First-principles data

r²SCAN run on cubic Ti2WPd (Fm-3m, no. 225) finished: magnetic moment per atom = 0.0 μB/atom
r²SCAN+rVV10 run on tetragonal Tl2MnSnTe4 (I-42m, no. 121) finished: magnetic moment per atom = 0.0 μB/atom
revTPSS run on monoclinic K3Ag2 (C2/c, no. 15) finished: magnetic moment per atom = 0.0 μB/atom
r²SCAN+rVV10 run on tetragonal LuBi2O4Br (P4/mmm, no. 123) finished: magnetic moment per atom = 0.0 μB/atom
r²SCAN run on tetragonal Y4TaN5 (I4, no. 79) finished: magnetic moment per atom = 0.0 μB/atom
r²SCAN run on ternary skutterudite Rh2Ge3S3 finished: magnetic moment per atom = 0.0 μB/atom
r²SCAN0 run on monoclinic ScNb2O6 (P21/c, no. 14) finished: magnetic moment per atom = 0.1 μB/atom
r²SCAN run on monoclinic Fe7Ge3 (C2/m, no. 12) finished: magnetic moment per atom = 1.8 μB/atom
r²SCAN run on Sc3GaO6 (Cmc21) finished: magnetic moment per atom = 0.0 μB/atom
r²SCAN+U run on Ni4SnGeO8 (Immm) finished: magnetic moment per atom = 0.0 μB/atom
r²SCAN run on monoclinic Sm2O3 (samarium(III) oxide) (C2/m, no. 12) (remark: 4f moments left out) finished: magnetic moment per atom = 0.0 μB/atom
r²SCAN+rVV10 run on orthorhombic KAuO2 (potassium aurate(III)) (Pmmm, no. 47) finished: magnetic moment per atom = 0.0 μB/atom
HSE run on orthorhombic BaYCuTe3 (Cmcm, no. 63) finished: magnetic moment per atom = 0.0 μB/atom
r²SCAN+rVV10 run on AlAsO3 (R-3) finished: magnetic moment per atom = 0.0 μB/atom
r²SCAN run on tetragonal Ti2NbAl5 (P4/mmm, no. 123) (remark: the magnetic order is undecided) finished: magnetic moment per atom = 0.0 μB/atom
r²SCAN+rVV10 run on hexagonal Ta3VS6 (P6322, no. 182) (remark: the magnetic order is undecided) finished: magnetic moment per atom = 0.0 μB/atom
r²SCAN run on orthorhombic ZnAlSbTe (Pmn21, no. 31) finished: magnetic moment per atom = 0.0 μB/atom
r²SCAN+rVV10 run on tetragonal Sc2AgSi2 (P4/mbm, no. 127) finished: magnetic moment per atom = 0.0 μB/atom
r²SCAN run on rhombohedral La2Mg3Al (R-3m, no. 166) finished: magnetic moment per atom = 0.0 μB/atom
r²SCAN run on rhombohedral MnGe2Te4 (R-3m, no. 166) finished: magnetic moment per atom = 0.0 μB/atom
r²SCAN+rVV10 run on Hg3CrO6 (P-1) finished: magnetic moment per atom = 0.0 μB/atom
r²SCAN run on tetragonal Sc4ZrN5 (I4/mmm, no. 139) finished: magnetic moment per atom = 0.0 μB/atom
r²SCANh run on Sc3MoN4 (P-1) finished: magnetic moment per atom = 0.0 μB/atom
GGA-PBEsol run on rhombohedral SbSiTe3 (R-3, no. 148) finished: magnetic moment per atom = 0.0 μB/atom